Calculated properties

| Formula | Space group | System | measured | Functional | Remark | Result |
|---|---|---|---|---|---|---|
| rhombohedral BaPbH6(11-20) | R-3m | 3.6 Å slab | - | GGA-PBEsol | - | ionization potential 4.43 eV |
| hexagonal TiSiC2(10-10) | P6_3mc | 5.6 Å slab | - | MACE-MPA-0 (machine-learned potential) | - | surface formation energy 1.86 J/m² |
| tetragonal YScN2 | P4/mmm | - | - | PET-MAD-S 1.6 (machine-learned potential) | - | G_Hill 135.8 GPa; aggregate Young's modulus Y (VRH) 318.2 GPa; elastic stiffness coefficient c11 338.7 GPa; elastic stiffness coefficient c12 74.99 GPa; elastic stiffness coefficient c13 70.04 GPa; elastic stiffness coefficient c33 346.9 GPa |
| Ti2Mo5 | C2/m | (100) surface, 9.8 Å film | - | EAM (force field) | - | surface formation energy 1.94 J/m² |
| tetragonal Ru2IrNi2Al5(110) | P4mm | 4.2 Å slab | - | GGA-PBEsol | - | surface formation energy 2.31 J/m² |
| TiIrO4 | Cmmm | Al substituting for Ir, 1 in 4 | - | PET-OMAD-S (machine-learned potential) | - | substitution energy -5.69 eV |
| tetragonal CsRbK2Nb4O12 | I4/mmm | - | - | r2SCAN+rVV10 | - | maximum zone-centre vibrational frequency of the computational cell 816.5 cm^-1 |
| trigonal TiMo3CN3 | P3m1 | - | - | GGA-PBEsol | - | heat of formation -0.65 eV per atom |
| trigonal GaAlN2 | P3m1 | O substituting for N (next to 1 Al and 3 Ga), site fraction 1/18 | - | LDA | doubtful: it includes the strain energy of another functional's geometry | substitution energy -0.22 eV |
| rhombohedral NaFeO2(11-20) | R-3m | 4.3 Å slab | - | WC | - | maximum site-projected spin moment 3.111 μB |
| orthorhombic W3Mo(010) | Immm | 9.0 Å slab | - | GGA-PBE | - | electronic DOS in a window of about ±0.2 eV centered on the Fermi energy 0.721 states/eV per atom |
| tetragonal Cs2AgSbCl6 | I4/mmm | Te substituting for Cl, site fraction 1/18 | - | PET-OMat-S+D3(BJ) (machine-learned potential) | - | substitution energy 2.91 eV |
| tetragonal Si3CGe2 | I-4m2 | neutral vacancy on the C sublattice, 30 atoms/cell | - | GFN1-xTB (tight binding) | - | electronic DOS in a window of about ±0.4 eV centered on the Fermi energy 0.330 states/eV per atom |
| trigonal TiSn2S6 | P-3m1 | Sb substituting for Ti, site fraction 1/4 | - | PBE+D3(BJ) | doubtful: the moment doesn't fit the electron count, so bands are partly filled on this k-mesh | cell spin magnetic moment 0.556 μB; maximum site-projected spin moment 0.054 μB |
| tetragonal ZrTiCu2 | P4/mmm | - | - | GGA-PBE | - | total magnetic moment per atom 0.23 μB per atom |
| trigonal Al6P5N | P31m | neutral H interstitial, 36-atom supercell, elemental reference states | - | PBE+D3(BJ) | doubtful: it includes the strain energy of another functional's geometry | defect formation enthalpy ΔHf 1.61 eV |
| rhombohedral CoFe(11-20) | R-3m | 7.5 Å slab | - | GGA-PBE | doubtful: it includes the strain energy of another functional's geometry | surface formation energy 2.34 J/m² |
| Ge4SSeTe2 | Pm | under -1.5% of biaxial strain in the (010) plane (on the ordered crystal's own axes) | - | GGA-PBEsol | - | unit cell dimension a 4.089 Å; lattice parameter b 4.033 Å; c-axis length 11.29 Å |
| zinc-blende InSb | F-43m | (110) surface, 14.1 Å film | ionisation energy = 4.77 eV (single crystal, (110) face, 300 K, p-type, 5e14 cm-3, photoelectric emission) | WC | - | ionization potential 4.55 eV |
| trigonal BAlAsSb(11-20) | P3m1 | 5.6 Å slab | - | GGA-PBEsol | - | ionization potential 4.20 eV |
| trigonal Sc9B3InSn2 | P-3m1 | - | - | PW91 | - | heat of formation -0.59 eV per atom |
| zinc-blende CdSe | F-43m | (110) surface, 4.3 Å film | CdSe (P63mc): electron affinity = 4.95 eV (approximate value) | PBE+D4 | - | electron affinity χ 3.84 eV |
| CdI2-type FeBr2 | P-3m1 | - | ordered moment = 4.4 μB (hexagonal, for Fe, neutron diffraction) | LDA | - | electronic DOS in a window of about ±0.2 eV centered on the Fermi energy 1.008 states/eV per atom; Fermi velocity averaged over the Fermi surface 1.111 10⁵ m/s; spin polarization near the Fermi level -100 %; maximum site-projected spin moment 3.340 μB |
| orthorhombic Ga2AlAsSb2(010) | Imm2 | 8.6 Å slab | - | GGA-PBE | - | surface formation energy 0.49 J/m² |